{"compound": "amorphous Ga₂O₃ (a-Ga₂O₃)", "system": "Ga atom (bonded to 6 O; 2.71 Å from the defect) at interstitial H (charge +1; as a hydroxyl; nearest metals Ga at 2.3 Å, Ga at 2.4 Å, Ga at 2.7 Å, Ga at 2.7 Å and Ga at 3.0 Å)", "method": "DFT (r2SCAN)", "remark": "not checked against measurements; a learned potential made the glass; without the cell's charged background, about 0.2 eV higher per unit of positive charge; with the core hole its sign may differ", "initial-state Ga 1s binding-energy shift (relative to its element's mean in the defect-free film) [eV]": 0.10, "initial-state Ga 1s binding-energy shift (relative to the same atom without the defect) [eV]": 0.45}
{"compound": "a-In–Ga–Zn–O with cation ratio In:Ga:Zn = 2:3:1", "system": "O atom (bonded to 1 In and 2 Ga at 1.85 to 2.22 Å), non-defective cell, melt-quench realization 6", "method": "r2SCAN with semicore states", "remark": "such values missed their lab check; a learned potential made the glass", "quadrupole coupling C_Q of ¹⁷O [MHz]": -4.86}
{"compound": "clean Ti(0001) single-crystal surface", "system": "ordered monolayer of the amine C10H6F17N (R-NH2 → RNH2*, R = 1H,1H,2H,2H-perfluorodecyl), surface density 3.37 molecules per nm², 1 in each cell", "method": "BEEF-vdW on rev-vdW-DF2 geometries", "remark": "this kind of calculation missed its lab check; r2SCAN+rVV10's magnetism here may be an artefact; such changes were mostly too negative; without spin, though the layer may be magnetic", "change in work function on coating [eV]": -1.13}
{"compound": "amorphous ternary oxide containing indium and zinc in a mole ratio of 1 to 1", "system": "Zn atom (bonded to 4 O; 2.70 Å from the defect) at an O vacancy with one H 2.2 Å away (charge -1; as H on metal; the missing O was bonded to 2 In and 1 Zn; the metals nearest to the vacant site are Zn at 1.7 Å, In at 1.7 Å, In at 1.9 Å, Zn at 3.1 Å and Zn at 3.5 Å)", "method": "DFT (r2SCAN)", "remark": "such values missed their lab check; a learned potential made the glass; it may ionize in a larger cell; metals trap two of the electrons, and in HSE06 such forms are almost never as stable as charge +1", "quadrupole coupling C_Q of ⁶⁷Zn [MHz]": -16.7, "field-gradient asymmetry η": 0.83}
{"compound": "H interstitial close to the Si(001)/Si₂N₂O interface", "system": "distance to interface 1 = 0.8 Å, in a-Si₂N₂O, CN(Si) = 1 at q = +1, CN(Si) = 1 at q = -1", "method": "TASK", "remark": "one site in one model; includes a wider rearrangement of the stack; the same calculation in HSE06 missed its lab check", "transition level above valence band of Si (+1/0) [eV]": 0.47, "transition level above valence band of Si (0/-1) [eV]": 0.62}
{"compound": "amorphous In-Ga oxide (In:Ga = 1:5)", "system": "Ga atom (bonded to 5 O; 2.48 Å from the defect) at an O vacancy holding one H (charge -1; as H on metal; the missing O was bonded to 4 Ga; nearest metals Ga at 1.4 Å, Ga at 1.8 Å, Ga at 2.3 Å, Ga at 2.5 Å and Ga at 3.3 Å)", "method": "DFT (r2SCAN)", "remark": "such values missed their lab check; a learned potential made the glass; it may ionize in a larger cell; metals trap two of the electrons, and in HSE06 such forms are almost never as stable as charge +1", "quadrupole coupling C_Q of ⁷¹Ga [MHz]": -15.3, "field-gradient asymmetry η": 0.41}
{"compound": "anatase-phase TiO₂/ZrO₂ superlattice with (100) interfaces", "system": "2 cation layers alternating with 2, no applied stress, P2/c space group", "method": "HSE06 on r2SCAN+rVV10 geometries", "remark": "not checked against measurements", "theoretical band gap [eV]": 4.35}
{"compound": "cubic ZrC", "space_group": "Fm3̄m, #225", "system": "Mg solute, chemical-potential range limited by precipitation of the pure elements or by vacancies forming spontaneously, without other compounds as competing phases", "method": "PBEsol on r2SCAN geometries", "remark": "the same calculation in r2SCAN missed its lab check; this route is in doubt", "equilibrium activation energy of diffusion by Zr vacancies, from its most stable site (Zr-rich) [eV]": 11.18, "equilibrium activation energy of diffusion by Zr vacancies, from its most stable site (C-rich) [eV]": 10.21}
{"compound": "elementary step SiHCl₃(ads) → SiCl₃(ads) + H(ads) on PF₃-precovered (2.9 nm⁻²) δ-Ni₂Si(100) with Ni termination, indexed in the b < a < c setting", "system": "slab cell with a surface area of 1.05 nm²", "method": "harmonic transition-state theory on r2SCAN+rVV10//rev-vdW-DF2", "remark": "the same calculation in rev-vdW-DF2 missed its lab check on clean surfaces' barriers; the layer rearranges into a higher form than its reference, and a lower one may exist; an adsorbed state may be short-lived; it may split as it lands", "log10 of the forward rate constant in s⁻¹ (200 °C)": 12.8, "log10 of the forward rate constant in s⁻¹ (300 °C)": 12.9, "log10 of the forward rate constant in s⁻¹ (400 °C)": 13.0}
{"compound": "antipolar orthorhombic (Pbca) HfO2 with Mg on 6.25% of the cation sites and Ta on 12.5% of the cation sites", "system": "stress-free, one quasi-random Hf26Ta4Mg2O64 cell", "method": "DFT (PBEsol)", "remark": "not checked against measurements", "energy relative to the polar Pca21 phase [meV per formula unit]": -10.7}
{"compound": "O at an interstitial site in amorphous In-Ga-Zn oxide (In:Ga:Zn = 1:3:2 at. ratio)", "system": "at a site where it rests at charge 0 as a peroxide ion, with O bonded to Ga at 1.94 Å, Ga at 2.12 Å, and O bonded to Zn at 2.02 Å, Ga at 2.16 Å, Zn at 2.19 Å, Fermi level at the conduction band minimum, against ½O2", "method": "HISS", "remark": "a learned potential made the glass; not checked against measurements, and a related check on crystals missed; a single hole may be bound too weakly; one site in one model; a lower form of another sort isn't counted", "formation energy (charge -1) [eV]": -0.70}
{"compound": "amorphous In-Ga-Zn oxide (In:Ga:Zn = 1:1:4)", "system": "O atom (bonded to 1 In and 3 Zn; 3.66 Å from the defect) at interstitial H (charge +1; as a hydroxyl; nearest metals Zn at 2.4 Å, Zn at 2.4 Å, Zn at 2.5 Å, Zn at 2.7 Å and In at 2.7 Å)", "method": "HSE06 on r2SCAN geometries", "remark": "such values missed their lab check; a learned potential made the glass", "quadrupole coupling C_Q of ¹⁷O [MHz]": -2.26}
{"compound": "(0001) facet of a graphite crystal", "system": "one impact of a neutral 80 eV Ar atom, incidence angle 0° from the normal, aiming point displaced 0.1 Å from the centre of the widest gap between the outermost atoms, closest approach of the incident line 1.32 Å to one topmost C and 1.36 Å to another, substrate temperature 0 K, at the moment of largest force on the projectile", "method": "DFT (r2SCAN)", "remark": "not checked against measurements; one trajectory, not a mean", "potential energy (relative to the slab at rest and the projectile far away) [eV]": 28.44}
{"compound": "acac* + H₂O* → Hacac* + OH* on Cu(111)", "system": "Hacac: acetylacetone (enol), acac: acetylacetonate", "method": "harmonic transition-state theory on rev-vdW-DF2", "remark": "this method missed its lab check on barriers", "log10 of the backward rate constant in s⁻¹ (300 °C, per site at unit coverages)": 11.6}
{"compound": "Pd(100) slab with a single Rh-for-Pd substitution at 3.9 Å depth", "method": "RPBE on rescaled rev-vdW-DF2 geometries", "remark": "the same calculation in rev-vdW-DF2 missed its lab check on pure metals", "substitution energy (Rh taken from solid Rh, Pd returned to solid Pd) [eV]": 0.26}
{"compound": "gas-phase dissociative ionization e⁻ + MnCp(CO)2(CNMe) → Mn(CO)2(CNMe)⁺ + Cp + 2 e⁻", "system": "CNMe: methyl isocyanide", "method": "B2GP-PLYP-D3(BJ)//ωB97X-D3(BJ)", "remark": "this method's mean absolute error is over its lab check's limit; the double hybrid and the other functionals disagree", "thermochemical threshold energy at 0 K [eV]": 11.67}
{"compound": "adsorbed HCOOH → adsorbed COOH + adsorbed H on Ru(101̄5) bearing 1.2 adsorbed chd per nm²", "system": "1.69 nm² cell, chd: 1,3-cyclohexadiene", "method": "harmonic transition-state theory on rev-vdW-DF2", "remark": "this method missed its lab check on clean surfaces' barriers; the saddle is mainly another motion than the bond's breaking", "log10 of the forward rate constant in s⁻¹ (200 °C)": 11.8, "log10 of the forward rate constant in s⁻¹ (300 °C)": 12.0, "log10 of the forward rate constant in s⁻¹ (400 °C)": 12.2, "log10 of the backward rate constant in s⁻¹ (300 °C, per site at unit coverages)": 5.3}
{"compound": "cubic TiC", "space_group": "Fm3̄m, #225", "system": "interstitial F atom, lowest-energy site, F kicks out C and occupies its site, F coordinated by 6 Ti and 1 C, host C displaced off-lattice, F referenced to gas-phase F₂", "method": "r2SCAN+rVV10 on rescaled r2SCAN geometries", "remark": "not checked against measurements", "solution energy (without zero-point energy) [eV]": -0.91, "solution energy (with zero-point energy from r2SCAN) [eV]": -0.88}
{"compound": "reaction Ru(tmm)(CO)3(g) + 6 AlH3(N(CH3)3)(g) → RuAl6(s) + 6 N(CH3)3(g) + 4/3 CH3CHCH2(g) + 3 CO(g) + 8 H2(g)", "system": "tmm: trimethylenemethane", "method": "ωB97M-V with measured sublimation enthalpies and rev-vdW-DF2's formation energy of the solid", "remark": "this method missed its lab check", "reaction enthalpy at 298 K [eV]": -0.83}
{"compound": "amorphous In-Zn oxide (In:Zn = 1:3)", "system": "Zn atom (neighbours O at 1.94, 1.98 and 1.99 Å; H at 1.64 Å; nearest metal Zn at 2.80 Å; 1.64 Å from the defect) at an O vacancy holding one H (charge -1; as H on metal; the missing O was bonded to 1 In and 3 Zn; nearest metals Zn at 1.9 Å, Zn at 2.0 Å, Zn at 2.1 Å, In at 2.2 Å and Zn at 3.1 Å)", "method": "LAK on r2SCAN geometries", "remark": "such values missed their lab check; a learned potential made the glass; it may ionize in a larger cell; metals trap two of the electrons, and in HSE06 such forms are almost never as stable as charge +1", "quadrupole coupling C_Q of ⁶⁷Zn [MHz]": -15.8, "field-gradient asymmetry η": 0.17}
{"compound": "Rh(CH₂CHCH₂)(CO)₂/RhAl(110) adsorption system (Al/Rh-terminated, 2.0 CH₂CHCH₂/nm² preadsorbed)", "system": "slab cell with a surface area of 1.01 nm²", "method": "rev-vdW-DF2", "net Bader charge on the adsorbate [e]": -1.28, "work function change on adsorption [eV]": 0.25, "highest harmonic wavenumber of the adsorbate [cm-1]": 3133}
{"compound": "gaseous XeF4", "system": "name: xenon tetrafluoride", "method": "G0W0@ωB97X-D3(BJ)//ωB97X-D3(BJ)", "remark": "not checked against measurements", "binding energy of occupied level 8 (counted from the highest, with levels of like energy grouped) [eV]": 19.6, "binding energy of occupied level 9 (counted from the highest, with levels of like energy grouped) [eV]": 27.8, "binding energy of occupied level 10 (counted from the highest, with levels of like energy grouped) [eV]": 36.9, "binding energy of occupied level 11 (counted from the highest, with levels of like energy grouped) [eV]": 38.1}
{"compound": "an adatom of Al on free-standing monolayer GeS (puckered)", "method": "r2SCAN+rVV10 + SOC", "remark": "the same atoms are lower as another defect; such values missed their lab check", "transition level above valence band (+1/0) [eV]": 1.21, "transition level below conduction band (+1/0) [eV]": 0.75, "transition level relative to the vacuum level (+1/0) [eV]": -4.12, "transition level above valence band (0/-1) [eV]": 1.45, "transition level below conduction band (0/-1) [eV]": 0.51, "transition level relative to the vacuum level (0/-1) [eV]": -3.89}
{"compound": "Pd in place of one Si atom 2.1 Å below the Sc-terminated ScSi(010) surface", "system": "axes c < a < b", "method": "rev-vdW-DF2", "height of Pd above the clean surface's top atoms [Å]": -1.98, "displacement of Pd from the lattice site [Å]": 0.10, "distance from Pd to the nearest Si [Å]": 2.49, "distance from Pd to the nearest Sc [Å]": 2.77, "Bader charge of Pd [e]": -1.77, "largest displacement of a host atom [Å]": 0.07}
{"compound": "a-In–Ga–Zn–O with cation ratio In:Ga:Zn = 2:1:1", "system": "In atom (neighbours O at 2.14, 2.15, 2.26 and 2.32 Å; H at 1.73 Å; nearest metal Zn at 3.08 Å; 1.73 Å from the defect) at an O vacancy with one H 2.9 Å away (charge -1; as H on metal; the missing O was bonded to 2 In, 1 Ga and 1 Zn; the metals nearest to the vacant site are Ga at 1.6 Å, In at 1.9 Å, Zn at 2.3 Å, In at 2.3 Å and Zn at 3.0 Å)", "method": "DFT (r2SCAN)", "remark": "not checked against measurements; a learned potential made the glass; it may ionize in a larger cell; metals trap two of the electrons, and in HSE06 such forms are almost never as stable as charge +1; without the cell's charged background, about 0.2 eV higher per unit of positive charge; with the core hole its sign may differ", "initial-state In 1s binding-energy shift (relative to its element's mean in the defect-free film) [eV]": 0.24, "initial-state In 1s binding-energy shift (relative to the same atom without the defect) [eV]": -0.04}
{"compound": "the reaction NH2* → NH* + H* on Si-terminated tetragonal WSi2(112) precovered with 7.2 N per nm²", "system": "1.24 nm² cell", "method": "RPBE//rev-vdW-DF2", "remark": "the surface itself rearranges", "activation barrier from the adsorbed reactant [eV]": 1.82, "reverse activation barrier from the separately adsorbed products [eV]": 1.64, "energy of the transition state less that on the clean surface, both relative to the gas [eV]": -0.16}
{"compound": "CH₃C(C)NCCHN(ads) → CH₃C(C)NC(ads) + HCN(ads) on CoAl(110) (Al/Co termination, Al precoverage 14.3 nm⁻²)", "system": "slab cell with a surface area of 0.91 nm²", "method": "harmonic transition-state theory on optB88-vdW//rev-vdW-DF2", "remark": "the same calculation in rev-vdW-DF2 missed its lab check on clean surfaces' barriers; an adsorbed state may be short-lived; the barrier may be too high, as the path starts above the reactants' lowest state; the surface itself rearranges; the barrier may be too low, as DFT didn't follow the whole path", "log10 of the forward rate constant in s⁻¹ (200 °C)": -5.3, "log10 of the forward rate constant in s⁻¹ (300 °C)": -1.9, "log10 of the forward rate constant in s⁻¹ (400 °C)": 0.4}
{"compound": "zinc-blende SiGe", "space_group": "F4̄3m, #216", "system": "B–F complex (B_Ge–Fᵢ), spin-1/2 center in the ordered alloy, -1 charge state, symmetry close to Cs", "method": "DD-PBE0 on HSE06 geometries", "remark": "this charge is never the stable one; probably depends on the cell's size", "net spin on all the B atoms [electrons]": 0.00, "net spin on all the F atoms [electrons]": 0.03, "net spin on all the Ge atoms [electrons]": 0.56, "net spin on all the Si atoms [electrons]": 0.40}
{"compound": "gaseous SH(OMe)", "system": "name: hydrido(methoxo)sulfur", "method": "binary-encounter-Bethe (BEB) theory on G0W0 levels//ωB97X-D3(BJ)", "remark": "not checked against measurements", "electron energy at the peak of the ionization cross section [eV]": 75}
{"compound": "a shorted capacitor of polar (Pca21) Hf0.5Zr0.5O2 (001) on Ti-ended TiN(111) and under RuAl(110)", "system": "8 cation planes thick, ordered alloy, rock-salt TiN and CsCl-type RuAl strained to fit the film, abrupt single-domain model, polarization counted from cubic fluorite, polarized toward the top interface, planes counted from the interface that the polarization points away from", "method": "r2SCAN+rVV10", "remark": "not checked against measurements", "mean cation Bader charge in cation plane 7 [e]": 2.66, "mean cation Bader charge in cation plane 8 [e]": 2.33}
{"compound": "a-In–Ga–Zn–O with cation ratio In:Ga:Zn = 1:3:6", "system": "Zn atom (with a share of the trapped electrons; neighbours O at 1.94, 1.98 and 1.99 Å; nearest metal Zn at 2.39 Å; 3.46 Å from the defect) at interstitial H (charge -1; as a hydroxyl; nearest metals Zn at 2.2 Å, Zn at 2.4 Å, Ga at 2.4 Å, Zn at 2.7 Å and Zn at 2.8 Å)", "method": "r2SCAN ΔSCF", "remark": "not checked against measurements; a learned potential made the glass; metals trap two of the electrons, and in HSE06 such forms are almost never as stable as charge +1; includes a lasting rearrangement of the glass; without the cell's charged background, about 0.2 eV higher per unit of positive charge", "core-level Zn 2p binding-energy shift (relative to its element's mean in the defect-free film) [eV]": -0.41}
{"compound": "O-adsorbed GaAs(110) (θ = 0.7 O/nm², initially adsorbate-free surface)", "system": "1.35 nm² slab cell", "method": "r2SCAN+rVV10", "remark": "a rebuilt layer, which a real surface needn't reach; from a provisional projection", "mean O-Ga ICOHP (added O bonded to 3 Ga) [eV]": -4.76, "mean O-Ga bond order ICOBI (added O bonded to 3 Ga)": 0.59}